Computed values

| Formula | Symmetry | Functional | Bulk modulus [GPa] |
|---|---|---|---|
| Ti6RhTe2 | P-62m | PBEsol | 136 |